Simulation summary

Calculations on the I1 stacking fault on (0001) in CdS (space group P63mc) with PBEsol on r²SCAN geometries (remark: not checked against measurements) yield a planar fault energy of 3.6 mJ/m².
Calculations on the coherent twin boundary on (111) in Pd (space group Fm-3m) (under 3% compressive strain along the plane's normal, counting the work against that constant stress) with LDA on r²SCAN geometries (remark: not checked against measurements) yield a planar fault energy of 106 mJ/m².
Calculations on the four-layer cubic inclusion on (0001) in InAs (space group No. 186) (both faces together) with PBEsol on r²SCAN geometries (remark: not checked against measurements) yield a planar fault energy of -63.4 mJ/m².
With r2SCAN meta-GGA, we obtain for the (110) APB in ZnTe (space group No. 216) (after sliding sideways from the ideal structure, under 2% compressive biaxial strain in the plane) (remark: not checked against measurements) a planar fault energy of 1247 mJ/m².
With r2SCAN meta-GGA, we obtain for the (111) coherent twin boundary in CdTe (space group No. 216) (a rotation twin, under 3% tensile strain along the plane's normal, counting the work against that constant stress) (remark: not checked against measurements) a planar fault energy of 3.2 mJ/m².
With r2SCAN meta-GGA, we obtain for an intrinsic (111) stacking fault in compositionally disordered zinc-blende In0.25Ga0.75P (without segregation) (remark: this method missed its lab check) a fault energy per unit area of 35.6 mJ/m².
Calculations on an intrinsic (111) stacking fault in compositionally disordered zinc-blende CdTe0.667Se0.333 (without segregation) with PBEsol on r²SCAN geometries (remark: the same calculation in r2SCAN missed its lab check) yield a fault energy per unit area of 8.9 mJ/m².
With r2SCAN meta-GGA, we obtain for the intrinsic stacking fault on (111) in a random fcc Cu0.5Au0.5 alloy (without segregation) (remark: this method missed its lab check) a fault energy per unit area of 47.9 mJ/m².
With PBEsol on r²SCAN geometries, we obtain for the intrinsic stacking fault on (111) in a random diamond-cubic Si0.917Sn0.083 alloy (without segregation) (remark: the same calculation in r2SCAN missed its lab check) a fault energy per unit area of 30.4 mJ/m².
Calculations on the coherent twin boundary on (111) in BAs (space group F-43m) (a rotation twin, with 2×10²⁰ free electrons per cm³) with LDA on r²SCAN geometries (remark: not checked against measurements) yield a planar fault energy of 3.6 mJ/m².
Calculations on the (111) coherent twin boundary in Au (space group No. 225) with r2SCAN meta-GGA (remark: not checked against measurements) yield a planar fault energy of 15.0 mJ/m² and an unrelaxed fault energy of 17.3 mJ/m².
Calculations on the extrinsic-type stacking fault on the (0001) plane of Os (space group No. 194) with r2SCAN meta-GGA (remark: not checked against measurements) yield a planar fault energy of 1257 mJ/m² and an unrelaxed fault energy of 1403 mJ/m².
With LDA on r²SCAN geometries, we obtain for the shifted (110) antiphase boundary in GaAs (space group No. 216) (after sliding sideways from the ideal structure) (remark: not checked against measurements) a planar fault energy of 701 mJ/m².
With LDA on r²SCAN geometries, we obtain for the I1 stacking fault on (0001) in Cd (space group P63/mmc) (remark: not checked against measurements) a planar fault energy of 34.8 mJ/m².
With HSE06 on r²SCAN geometries, we obtain for the (111) coherent twin boundary in AlAs (space group No. 216) (a rotation twin) (remark: not checked against measurements) a planar fault energy of 10.3 mJ/m².
Calculations on the (110) APB in BN (space group No. 216) (after sliding sideways from the ideal structure, under 2% compressive biaxial strain in the plane) with r2SCAN meta-GGA (remark: not checked against measurements) yield a planar fault energy of 6537 mJ/m².
With RPBE on r²SCAN geometries, we obtain for the (111) ISF in Al (space group No. 225) a planar fault energy of 120 mJ/m².
With PBEsol on r²SCAN geometries, we obtain for the (111) ISF in ZnS (space group No. 216) (under 3% compressive strain along the plane's normal, counting the work against that constant stress) (remark: not checked against measurements) a planar fault energy of 22.2 mJ/m².
Calculations on the (110) APB in AlRh (space group No. 221) (with a shift of 1/2[1-11], after sliding sideways from the ideal structure) with PBEsol on r²SCAN geometries (remark: the same calculation in r2SCAN missed its lab check) yield a planar fault energy of 691 mJ/m².
Calculations on the I2-type BSF on (0001) in Re (space group No. 194) (under 3% tensile strain along the plane's normal, counting the work against that constant stress) with LDA on r²SCAN geometries (remark: not checked against measurements) yield a planar fault energy of 203 mJ/m².
With r2SCAN meta-GGA, we obtain for the extrinsic-type stacking fault on the (111) plane of Ge (space group No. 227) (remark: not checked against measurements) a planar fault energy of 72.7 mJ/m² and an unrelaxed fault energy of 76.4 mJ/m².
With PBEsol on r²SCAN geometries, we obtain for the (110) APB in GaP (space group No. 216) (after sliding sideways from the ideal structure, under 2% tensile biaxial strain in the plane) (remark: not checked against measurements) a planar fault energy of 473 mJ/m².
Calculations on the SISF on (111) in AlTi (space group No. 123) (with a shift of 1/6[11-2], under 2% compressive biaxial strain in the plane) with LDA on r²SCAN geometries (remark: the same calculation in r2SCAN missed its lab check) yield a planar fault energy of 187 mJ/m².
With r2SCAN meta-GGA, we obtain for the (111) ISF in Si (space group No. 227) (under 3% tensile strain along the plane's normal, counting the work against that constant stress) (remark: not checked against measurements) a planar fault energy of 33.6 mJ/m².